Relaxed structures from a DFT study of Cu on Zn's site at the perfect screw dislocation in ZnS (F-43m)

They can include metastable forms and reference structures, such as a clean host or a free molecule. Learned potentials proposed many of the starting structures, and made any amorphous part.

The defect in the dipole's cell (CuS288Zn287, charge -1), relaxed in r2SCAN:
576
Lattice="20.1315 -18.6379 1.9058 19.5898 18.6379 -1.9058 0 0 15.2456" pbc="T T T"
Zn 27.186 9.74 -0.75
Zn 24.976 6.633 -0.655
Zn 13.939 9.662 -0.684
S 24.98 8.968 -0.605
S 13.947 11.988 -0.633
S 22.778 5.848 -0.54
Zn 18.359 6.574 -0.529
S 18.362 8.907 -0.538
Zn 20.556 9.703 -0.513
S 20.551 12.035 -0.396
Zn 16.132 12.771 -0.437
Zn 22.743 12.832 -0.433
S 16.101 15.095 -0.189
S 22.698 15.162 -0.205
Zn 18.277 15.903 -0.133
S 1.88 -0.384 0.165
Zn 4.059 0.429 0.216
Zn 37.173 0.351 0.248
Zn 25.181 -2.682 0.318
S 34.989 -0.457 0.336
Zn 11.925 -2.743 0.4
S 8.47 -0.351 0.409
S 4.031 2.75 0.443
S 29.671 -3.43 0.543
Zn 32.725 3.446 0.636
Zn 6.22 3.546 0.618
Zn 30.488 0.352 0.747
S 6.224 5.867 0.666
Zn 29.6 -5.777 0.779
S 30.518 2.685 0.838
S 32.713 5.785 0.783
Zn 8.429 6.633 0.886
Zn 28.293 6.609 1.018
Zn 10.616 9.731 0.95
Zn 9.797 -5.764 1.125
S 10.655 2.681 1.067
S 12.849 5.784 1.124
S 28.291 8.948 1.128
Zn 10.636 0.356 1.159
S 26.085 5.865 1.236
S 15.055 8.887 1.235
S 7.593 -6.559 1.306
Zn 12.864 3.45 1.27
Zn 26.081 3.532 1.282
Zn 15.051 6.556 1.281
Zn 23.867 9.733 1.317
S 9.81 -3.431 1.361
S 17.285 2.682 1.445
S 19.472 5.813 1.383
Zn 21.667 6.608 1.369
S 21.67 8.942 1.385
Zn 17.249 9.672 1.365
Zn 31.762 -2.751 1.511
S 28.33 -0.341 1.476
S 23.89 2.749 1.457
Zn 19.479 3.479 1.49
S 17.248 12.002 1.464
S 23.862 12.068 1.451
Zn 19.435 12.801 1.522
Zn 5.293 -2.664 1.635
S 15.13 -0.458 1.571
S 21.741 -0.386 1.737
Zn 17.319 0.35 1.658
Zn 23.927 0.417 1.683
Zn 21.576 15.936 1.731
S 19.394 15.128 1.75
S 19.667 -3.511 2.059
Zn 15.261 -2.764 2.075
Zn 21.864 -2.714 2.077
S 5.168 -0.359 2.104
S 38.302 -0.417 2.123
Zn 0.764 0.392 2.093
S 26.279 -3.487 2.22
Zn 19.749 -15.154 2.319
S 17.519 -6.636 2.346
Zn 19.719 -5.842 2.287
S 13.086 -3.557 2.311
Zn 28.397 -2.643 2.267
Zn 33.837 0.308 2.292
Zn 7.338 0.452 2.317
S 17.556 -15.956 2.366
S 19.744 -12.826 2.426
Zn 21.941 -12.019 2.439
S 21.942 -9.697 2.422
Zn 17.529 -8.965 2.445
S 24.166 -6.555 2.359
Zn 15.328 -12.083 2.53
Zn 24.142 -8.848 2.488
Cu 26.34 -5.789 2.506
S 31.664 -0.517 2.502
S 33.831 2.653 2.509
S 7.334 2.767 2.535
S 15.328 -9.752 2.577
Zn 13.11 -5.873 2.551
S 28.555 -9.684 2.683
S 30.759 -6.58 2.733
Zn 31.607 6.579 2.716
Zn 29.398 3.477 2.788
S 9.539 5.818 2.822
Zn 10.905 -8.92 2.861
Zn 9.537 3.488 2.926
S 29.402 5.816 2.894
S 11.737 8.918 2.887
S 10.904 -6.584 2.985
Zn 11.741 6.588 3.001
Zn 13.939 9.663 3.126
Zn 27.186 9.74 3.061
Zn 32.948 -5.874 3.165
Zn 6.474 -5.787 3.244
S 11.807 -0.52 3.217
S 13.969 2.653 3.208
S 27.195 2.765 3.175
S 16.162 5.781 3.203
Zn 24.976 6.633 3.156
S 24.98 8.968 3.206
S 13.947 11.989 3.175
Zn 16.167 3.446 3.329
S 22.778 5.848 3.271
Zn 18.358 6.574 3.282
S 18.362 8.907 3.272
Zn 20.556 9.703 3.298
S 32.946 -3.557 3.404
Zn 8.593 -2.62 3.421
Zn 13.985 0.311 3.427
Zn 27.193 0.436 3.383
S 20.591 2.717 3.409
Zn 22.783 3.513 3.36
S 20.55 12.035 3.415
Zn 16.132 12.771 3.373
Zn 22.743 12.832 3.378
S 6.423 -3.45 3.491
Zn 35.11 -2.764 3.641
S 18.442 -0.418 3.594
S 25.024 -0.358 3.606
Zn 20.632 0.384 3.62
S 16.101 15.096 3.622
S 22.698 15.162 3.606
Zn 18.277 15.903 3.678
Zn 18.558 -2.739 3.942
S 16.373 -3.543 3.999
S 22.968 -3.477 4.015
Zn 25.172 -2.696 4.045
S 1.88 -0.384 3.976
Zn 4.059 0.429 4.027
S 34.989 -0.457 4.148
Zn 37.173 0.352 4.059
S 20.863 -15.92 4.212
S 20.82 -6.6 4.208
Zn 16.414 -5.868 4.247
Zn 23.042 -5.82 4.204
Zn 11.925 -2.743 4.211
S 8.47 -0.351 4.22
Zn 16.437 -15.192 4.294
Zn 23.053 -15.113 4.258
S 23.052 -12.788 4.347
Zn 18.634 -12.061 4.338
S 18.635 -9.73 4.348
Zn 20.836 -8.927 4.315
S 4.03 2.75 4.254
S 16.435 -12.857 4.419
S 25.255 -9.662 4.407
S 14.219 -6.651 4.446
S 27.446 -6.551 4.393
S 29.676 -3.442 4.355
Zn 32.723 3.443 4.447
Zn 6.22 3.545 4.428
Zn 25.249 -11.98 4.46
Zn 14.221 -8.979 4.496
S 6.224 5.867 4.476
Zn 27.459 -8.847 4.562
Zn 29.612 -5.786 4.594
Zn 30.491 0.344 4.554
S 30.516 2.679 4.649
S 32.712 5.783 4.594
S 12.011 -9.721 4.737
Zn 8.432 6.62 4.699
Zn 28.293 6.609 4.829
Zn 10.627 9.721 4.765
Zn 9.797 -5.764 4.937
S 10.655 2.681 4.878
S 12.85 5.784 4.935
S 28.291 8.947 4.94
Zn 10.636 0.356 4.97
S 26.085 5.864 5.047
S 15.055 8.887 5.046
S 7.593 -6.56 5.117
Zn 12.864 3.449 5.081
Zn 26.081 3.531 5.092
Zn 15.052 6.556 5.092
Zn 23.867 9.733 5.129
S 9.81 -3.431 5.172
S 19.471 5.813 5.194
Zn 21.667 6.608 5.18
S 21.67 8.942 5.197
Zn 17.249 9.672 5.176
Zn 31.761 -2.761 5.318
S 28.327 -0.351 5.295
S 17.284 2.682 5.256
S 23.89 2.75 5.271
Zn 19.479 3.479 5.301
S 17.247 12.002 5.275
S 23.862 12.068 5.262
Zn 19.435 12.801 5.333
Zn 5.293 -2.664 5.446
S 15.13 -0.458 5.382
Zn 17.318 0.35 5.468
Zn 23.923 0.418 5.491
Zn 21.576 15.936 5.542
S 21.739 -0.384 5.551
S 19.394 15.128 5.561
S 19.664 -3.509 5.872
Zn 15.261 -2.764 5.886
Zn 21.857 -2.71 5.884
S 5.168 -0.359 5.915
S 38.302 -0.417 5.934
Zn 0.764 0.392 5.904
S 26.277 -3.455 6.034
Zn 19.749 -15.153 6.13
Zn 19.715 -5.838 6.095
S 13.086 -3.557 6.122
Zn 28.438 -2.636 6.082
Zn 33.836 0.307 6.103
Zn 7.338 0.452 6.129
S 17.557 -15.955 6.178
S 19.745 -12.823 6.237
Zn 21.943 -12.019 6.248
S 21.944 -9.692 6.233
S 17.517 -6.636 6.159
S 24.134 -6.565 6.167
Zn 15.327 -12.084 6.341
Zn 17.528 -8.965 6.255
Zn 24.148 -8.891 6.291
Zn 26.355 -5.805 6.251
S 31.663 -0.521 6.314
S 33.83 2.652 6.321
S 7.334 2.767 6.346
S 15.328 -9.752 6.388
Zn 13.109 -5.873 6.363
S 28.563 -9.694 6.498
Zn 31.607 6.579 6.527
S 30.771 -6.589 6.552
Zn 29.399 3.476 6.599
S 9.541 5.814 6.636
Zn 10.905 -8.921 6.673
Zn 9.538 3.484 6.739
S 29.401 5.815 6.705
S 11.741 8.914 6.703
S 10.904 -6.584 6.796
Zn 11.744 6.583 6.814
Zn 13.944 9.66 6.94
Zn 27.185 9.74 6.872
Zn 32.961 -5.876 6.979
S 11.807 -0.521 7.028
S 13.969 2.652 7.02
S 27.195 2.764 6.987
S 16.162 5.781 7.014
Zn 24.976 6.633 6.967
S 24.98 8.968 7.017
S 13.95 11.986 6.991
Zn 6.474 -5.787 7.055
Zn 16.167 3.446 7.14
S 22.777 5.849 7.083
Zn 18.358 6.574 7.093
S 18.362 8.907 7.084
Zn 20.556 9.703 7.109
S 32.945 -3.558 7.216
Zn 8.593 -2.62 7.232
Zn 13.985 0.311 7.238
Zn 27.199 0.439 7.199
S 20.59 2.718 7.22
Zn 22.782 3.515 7.172
S 20.55 12.035 7.226
Zn 16.135 12.771 7.186
Zn 22.743 12.832 7.189
S 6.423 -3.45 7.303
S 18.44 -0.417 7.406
S 25.027 -0.359 7.419
Zn 20.629 0.387 7.433
S 16.1 15.095 7.434
S 22.698 15.162 7.417
Zn 35.112 -2.765 7.452
Zn 18.277 15.903 7.49
S 16.371 -3.543 7.811
S 22.967 -3.475 7.827
Zn 18.555 -2.737 7.755
S 1.88 -0.384 7.787
Zn 4.059 0.429 7.838
Zn 25.158 -2.674 7.886
Zn 37.173 0.352 7.87
S 20.863 -15.92 8.023
S 20.822 -6.6 8.018
Zn 23.025 -5.808 8.046
Zn 11.924 -2.743 8.022
S 34.99 -0.457 7.959
S 8.469 -0.351 8.032
Zn 16.437 -15.192 8.105
Zn 23.053 -15.114 8.069
Zn 18.634 -12.061 8.15
Zn 20.836 -8.93 8.13
Zn 16.412 -5.867 8.059
S 4.03 2.751 8.066
S 16.435 -12.857 8.231
S 23.05 -12.787 8.158
S 18.635 -9.73 8.159
S 25.252 -9.666 8.224
S 27.453 -6.559 8.23
S 29.672 -3.438 8.171
Zn 6.22 3.543 8.241
Zn 25.249 -11.992 8.273
Zn 14.22 -8.979 8.307
S 14.218 -6.651 8.258
Zn 32.723 3.444 8.258
S 6.224 5.867 8.289
Zn 27.46 -8.89 8.372
Zn 29.652 -5.773 8.405
Zn 30.494 0.346 8.363
S 32.712 5.783 8.406
S 12.011 -9.722 8.548
S 30.516 2.679 8.461
Zn 8.433 6.618 8.512
Zn 28.293 6.609 8.64
Zn 10.63 9.719 8.577
Zn 9.796 -5.764 8.748
S 10.655 2.68 8.691
S 12.851 5.782 8.748
Zn 10.636 0.355 8.782
S 28.29 8.947 8.751
S 7.593 -6.56 8.928
Zn 12.864 3.448 8.894
Zn 26.081 3.532 8.904
S 26.084 5.864 8.858
Zn 15.053 6.555 8.904
S 15.056 8.885 8.859
Zn 23.867 9.734 8.94
S 9.809 -3.432 8.983
S 19.471 5.814 9.006
Zn 21.666 6.609 8.991
S 21.669 8.943 9.008
Zn 17.25 9.671 8.988
Zn 31.773 -2.753 9.13
S 28.329 -0.352 9.11
S 17.284 2.683 9.068
S 23.89 2.749 9.081
Zn 19.478 3.48 9.113
S 17.249 12.002 9.087
S 23.862 12.068 9.073
Zn 19.436 12.801 9.145
S 15.129 -0.457 9.194
Zn 5.293 -2.664 9.257
Zn 17.317 0.351 9.281
Zn 23.922 0.419 9.308
S 21.739 -0.384 9.362
S 19.394 15.128 9.373
Zn 21.576 15.936 9.353
S 19.664 -3.509 9.683
Zn 15.26 -2.763 9.698
Zn 21.854 -2.707 9.705
S 5.168 -0.359 9.726
S 38.302 -0.417 9.745
Zn 0.764 0.392 9.716
Zn 19.749 -15.153 9.942
Zn 19.715 -5.837 9.911
S 13.086 -3.557 9.934
S 26.28 -3.449 9.85
Zn 28.449 -2.63 9.917
Zn 33.838 0.307 9.914
Zn 7.338 0.452 9.94
S 17.556 -15.955 9.989
S 19.745 -12.823 10.049
S 21.942 -9.692 10.046
S 17.519 -6.635 9.969
S 24.131 -6.566 9.984
Zn 21.942 -12.021 10.062
Zn 17.528 -8.965 10.068
Zn 24.145 -8.896 10.115
Zn 26.339 -5.79 10.101
S 31.665 -0.521 10.123
S 33.83 2.652 10.132
Zn 15.327 -12.084 10.153
S 15.328 -9.752 10.199
Zn 13.108 -5.873 10.174
S 7.334 2.767 10.158
S 28.561 -9.69 10.31
Zn 31.607 6.579 10.339
S 30.766 -6.587 10.362
Zn 29.398 3.476 10.411
S 9.54 5.815 10.447
Zn 10.904 -8.921 10.484
S 29.401 5.816 10.516
S 11.739 8.916 10.514
S 10.903 -6.584 10.608
Zn 9.538 3.485 10.551
Zn 11.743 6.585 10.626
Zn 27.185 9.74 10.684
Zn 32.963 -5.875 10.791
S 11.807 -0.521 10.841
S 13.969 2.652 10.832
S 27.194 2.765 10.798
S 16.162 5.781 10.827
Zn 24.975 6.634 10.778
S 24.98 8.968 10.829
Zn 13.943 9.661 10.751
S 13.95 11.987 10.802
Zn 6.474 -5.787 10.866
S 22.777 5.848 10.894
Zn 18.358 6.574 10.905
S 18.362 8.907 10.896
Zn 20.556 9.703 10.921
S 32.945 -3.558 11.03
Zn 8.593 -2.62 11.043
Zn 27.197 0.442 11.015
S 20.59 2.717 11.031
Zn 16.167 3.446 10.953
Zn 22.781 3.515 10.983
S 20.551 12.035 11.038
Zn 16.135 12.771 10.997
Zn 22.743 12.832 11.001
S 6.423 -3.45 11.114
Zn 13.985 0.311 11.051
S 18.44 -0.417 11.217
S 25.026 -0.361 11.231
Zn 20.629 0.386 11.247
S 16.101 15.095 11.246
S 22.698 15.162 11.229
Zn 35.113 -2.765 11.265
Zn 18.277 15.903 11.301
S 16.372 -3.543 11.622
S 22.969 -3.475 11.639
Zn 18.556 -2.737 11.569
S 1.88 -0.384 11.599
Zn 25.161 -2.674 11.719
Zn 4.059 0.428 11.65
Zn 37.173 0.352 11.682
S 20.863 -15.92 11.834
S 20.823 -6.6 11.829
Zn 11.924 -2.743 11.834
S 34.99 -0.457 11.77
S 8.47 -0.351 11.843
Zn 16.437 -15.192 11.917
Zn 23.053 -15.114 11.881
Zn 20.835 -8.93 11.948
Zn 16.412 -5.867 11.871
Zn 23.026 -5.807 11.879
S 4.03 2.75 11.877
S 16.436 -12.857 12.042
S 23.05 -12.787 11.971
Zn 18.634 -12.061 11.963
S 18.635 -9.729 11.971
S 25.251 -9.665 12.039
S 27.449 -6.555 12.039
S 29.669 -3.434 11.982
Zn 25.249 -11.991 12.088
Zn 14.22 -8.979 12.119
S 14.218 -6.651 12.068
Zn 32.724 3.444 12.07
Zn 6.22 3.544 12.053
S 6.223 5.866 12.101
Zn 27.459 -8.887 12.192
Zn 29.649 -5.771 12.223
Zn 30.49 0.348 12.18
S 32.712 5.784 12.217
S 30.516 2.681 12.272
Zn 8.43 6.623 12.323
S 12.011 -9.722 12.359
Zn 10.621 9.727 12.387
S 10.655 2.681 12.502
Zn 28.293 6.61 12.452
Zn 9.796 -5.764 12.56
Zn 10.636 0.356 12.593
S 12.85 5.784 12.56
S 28.29 8.948 12.562
S 7.593 -6.559 12.74
Zn 12.864 3.449 12.706
Zn 26.08 3.534 12.716
S 26.084 5.866 12.669
Zn 15.052 6.556 12.716
S 15.055 8.886 12.67
S 9.809 -3.431 12.795
S 19.471 5.813 12.817
Zn 21.667 6.608 12.803
S 21.67 8.943 12.82
Zn 17.25 9.672 12.8
Zn 23.867 9.734 12.752
Zn 31.772 -2.75 12.946
S 28.328 -0.352 12.92
S 17.284 2.682 12.88
S 23.889 2.749 12.891
Zn 19.479 3.479 12.925
S 17.248 12.002 12.899
S 23.862 12.068 12.885
S 15.13 -0.458 13.006
Zn 19.435 12.801 12.957
Zn 5.293 -2.664 13.069
Zn 17.318 0.35 13.094
Zn 23.922 0.419 13.123
S 21.739 -0.387 13.172
S 19.394 15.128 13.184
Zn 21.576 15.936 13.165
S 19.666 -3.509 13.494
Zn 15.261 -2.764 13.51
Zn 21.862 -2.712 13.527
S 5.168 -0.359 13.538
Zn 0.764 0.392 13.528
S 38.302 -0.417 13.557
Zn 19.716 -5.838 13.726
S 13.086 -3.557 13.745
S 26.279 -3.452 13.666
Zn 28.444 -2.634 13.737
Zn 33.839 0.308 13.726
S 17.557 -15.956 13.8
Zn 19.749 -15.153 13.754
S 17.518 -6.636 13.779
S 24.136 -6.563 13.799
Zn 7.338 0.452 13.752
S 19.745 -12.824 13.861
Zn 21.942 -12.019 13.876
S 21.943 -9.691 13.859
Zn 17.528 -8.965 13.88
Zn 24.147 -8.888 13.936
S 31.666 -0.518 13.935
S 33.831 2.653 13.943
Zn 15.327 -12.084 13.965
S 15.328 -9.752 14.011
Zn 13.109 -5.873 13.986
Zn 26.358 -5.802 13.957
S 7.334 2.767 13.969
S 28.558 -9.691 14.122
S 30.766 -6.581 14.172
Zn 29.398 3.478 14.223
Zn 31.607 6.58 14.15
Zn 10.905 -8.92 14.295
S 9.539 5.818 14.259
S 29.402 5.817 14.328
S 11.737 8.919 14.323
S 10.904 -6.584 14.419
Zn 9.537 3.488 14.362
Zn 11.74 6.588 14.436
Zn 32.958 -5.873 14.602
S 13.969 2.652 14.644
S 27.194 2.77 14.608
S 16.162 5.781 14.638
Zn 6.474 -5.787 14.678
S 11.807 -0.52 14.652
S 32.945 -3.557 14.842
Zn 27.192 0.445 14.825
S 20.591 2.716 14.843
Zn 16.167 3.446 14.764
Zn 22.783 3.514 14.795
S 6.423 -3.45 14.926
Zn 8.593 -2.619 14.855
Zn 13.985 0.311 14.862
S 18.441 -0.418 15.028
S 25.025 -0.363 15.037
Zn 35.111 -2.765 15.077
Zn 20.631 0.384 15.057
S 16.373 -3.543 15.433
S 22.977 -3.481 15.449
Zn 18.558 -2.739 15.38
S 20.863 -15.92 15.646
S 20.821 -6.6 15.637
Zn 16.437 -15.192 15.728
Zn 23.053 -15.114 15.692
Zn 16.414 -5.868 15.682
Zn 23.043 -5.822 15.721
S 23.051 -12.789 15.782
Zn 18.634 -12.061 15.774
S 18.634 -9.73 15.782
Zn 20.836 -8.927 15.761
S 16.435 -12.857 15.853
Zn 25.248 -11.982 15.899
S 25.252 -9.664 15.851
Zn 14.221 -8.979 15.93
S 14.219 -6.651 15.88
S 27.432 -6.541 15.876
Zn 27.451 -8.838 15.997
S 12.011 -9.721 16.171
